DFT results

Zn6Pt5Pd (P2/m) by r2SCAN -> second-order elastic constant C44 71.6 GPa, second-order elastic constant C55 55.7 GPa, second-order elastic constant C66 76.2 GPa, second-order elastic constant C15 -25.9 GPa, second-order elastic constant C25 25.2 GPa, second-order elastic constant C35 -15.0 GPa
C8H22CeCl3O3 (P-1) by r²SCAN+rVV10 -> second-order elastic constant C11 24.3 GPa, second-order elastic constant C12 11.4 GPa, second-order elastic constant C13 4.3 GPa, second-order elastic constant C22 30.9 GPa, second-order elastic constant C23 4.8 GPa, second-order elastic constant C33 16.2 GPa
C13H7Cl3O2 (P-1) by r²SCAN+rVV10 -> second-order elastic constant C44 8.2 GPa, second-order elastic constant C55 6.1 GPa, second-order elastic constant C66 4.1 GPa, second-order elastic constant C14 3.3 GPa, second-order elastic constant C15 -2.2 GPa, second-order elastic constant C16 -1.2 GPa
Mg7Ba3Ge4 (C2/m) by r2SCAN -> second-order elastic constant C46 -7.2 GPa
YAgZrS4 (Imma) by r2SCAN -> second-order elastic constant C11 107 GPa, second-order elastic constant C12 40.8 GPa, second-order elastic constant C13 50.8 GPa, second-order elastic constant C22 101 GPa, second-order elastic constant C23 60.0 GPa, second-order elastic constant C33 89.6 GPa
AlW2V (Ama2) by r2SCAN -> second-order elastic constant C44 165 GPa, second-order elastic constant C55 102 GPa, second-order elastic constant C66 106 GPa
ScRh2PtB (P4/mmm) by r2SCAN -> second-order elastic constant C11 373 GPa, second-order elastic constant C12 136 GPa, second-order elastic constant C13 120 GPa, second-order elastic constant C33 426 GPa, second-order elastic constant C44 61.1 GPa, second-order elastic constant C66 92.0 GPa
TlPd3O4 (Fm-3m) by r2SCAN -> second-order elastic constant C11 210 GPa, second-order elastic constant C12 137 GPa, second-order elastic constant C44 44.6 GPa
PaHSe2 (R3m) by r²SCAN+rVV10 -> second-order elastic constant C11 160 GPa, second-order elastic constant C12 44.0 GPa, second-order elastic constant C13 8.8 GPa, second-order elastic constant C33 38.0 GPa, second-order elastic constant C44 6.5 GPa, second-order elastic constant C14 1.5 GPa
K2SnN6H12 (R-3) by r2SCAN -> second-order elastic constant C11 17.8 GPa, second-order elastic constant C12 6.8 GPa, second-order elastic constant C13 11.7 GPa, second-order elastic constant C33 44.5 GPa, second-order elastic constant C44 9.0 GPa, second-order elastic constant C14 2.2 GPa
ZnCd5O6 (C2/m) by r2SCAN -> second-order elastic constant C46 -3.4 GPa
Ca2GeS4 (Ama2) by r2SCAN -> second-order elastic constant C44 21.2 GPa, second-order elastic constant C55 16.3 GPa, second-order elastic constant C66 16.2 GPa
CaCo2P2O8 (C2/c) by r²SCAN+U -> second-order elastic constant C44 38.3 GPa, second-order elastic constant C55 35.9 GPa, second-order elastic constant C66 48.9 GPa, second-order elastic constant C15 -19.0 GPa, second-order elastic constant C25 12.4 GPa, second-order elastic constant C35 -2.0 GPa
Ga9Pd2Dy3 (Immm) by r2SCAN -> second-order elastic constant C44 75.0 GPa, second-order elastic constant C55 66.6 GPa, second-order elastic constant C66 63.2 GPa
La3RhAg (Cmcm) by r2SCAN -> second-order elastic constant C44 6.5 GPa, second-order elastic constant C55 17.5 GPa, second-order elastic constant C66 16.8 GPa
NaC6O2Br4 (P21/c) by r²SCAN+rVV10 -> second-order elastic constant C46 -0.3 GPa